DFT results

Compound & Symmetry & System & Functional & Remark & Result \\
\hline
Cu$_2$GeS$_3$ & Imm2 & Pb substituting for Ge, on 1 of 5 sublattice sites & optB88-vdW & doubtful: it includes the strain energy of another functional's geometry & substitution energy E$_{sub}$ 0.5 eV \\
La3FeAl3Si2 & P-62m & (10-10) surface, 6.1 Å film & DFT-r2SCAN & - & electronic DOS in a window of about ±0.2 eV centered on the Fermi energy 0.502 states/eV per atom; spin polarization near E$_F$ -29.09 %; largest local spin magnetic moment μ$_{spin}$ 2.634 μ_B \\
Nb2RhAu2 & Immm & - & SevenNet-l3i5 (machine-learned potential) & - & formation energy per atom -0.3 eV/atom \\
AgNCO & P21/m & Se substituting for Ag, 1 in 8 & DFT (LDA) & doubtful: it includes the strain energy of another functional's geometry & substitution energy E$_{sub}$ 1.3 eV \\
BaMoF6 & - & (11-20) film, about 11 Å thick (on the ordered crystal's own axes) & HISS & - & E$_{vac}$ − E$_{VBM}$ 7.7 eV \\
As4S3Te3 & Cm & sheet, 1 layer & PET-OMAD-S+D3(BJ) (machine-learned potential) & - & formation energy per atom 0.0 eV/atom \\
AlB$_2$P$_2$As & C2 & (100) slab, 10.3-Å-thick slab & DFT-r2SCAN & - & theoretical energy band gap 0.8 eV \\
α-WP$_2$ & - & S substituting for P (8-fold site), on 1 of 24 sublattice sites & DFT-HSE06 & - & substitution energy E$_{sub}$ 0.8 eV \\
D0c Pt$_3$Al & - & Na substituting for Al, on 1 of 8 sublattice sites & DFT-HSE06 & - & electronic DOS in a window of about ±0.4 eV centered on the Fermi energy 0.501 states/eV per atom \\
MgPd$_2$As & Pnma & (001) slab, 8.4-Å-thick slab & DFT-HSE06 & - & electronic DOS in a window of about ±0.2 eV centered on the Fermi energy 0.369 states/eV per atom \\
InGaF$_6$ & P$\bar{3}$1c & neutral In vacancy, 48-atom supercell & DFT (LDA) & - & total magnetization of the cell 3 μ_B; largest local spin magnetic moment μ$_{spin}$ 0.479 μ_B \\
RuNi & P3m1 & (11$\bar{2}$0) slab, 6.6-Å-thick slab & DFT-HSE06 & - & electronic DOS in a window of about ±0.2 eV centered on the Fermi energy 0.852 states/eV per atom \\
Cd2V2O7 & C2/m & - & DD-r²SCANH & - & theoretical energy band gap 5.1 eV \\
TaPtS2Se2 & - & Cl substituting for Se (next to 2 Pt and 1 Ta) in a sheet, 12.5% Cl & DFT (LDA) & - & electronic DOS in a window of about ±0.4 eV centered on the Fermi energy 0.257 states/eV per atom \\
Sc2GeTe & R3m & (11-20) surface, 9.9 Å film & DFT-PBEsol & - & theoretical energy band gap 0.0 eV \\
Ba$_9$Ga$_4$ & I4/m & (110) slab, 9.4-Å-thick slab & optB88-vdW & - & electronic DOS in a window of about ±0.2 eV centered on the Fermi energy 1.413 states/eV per atom \\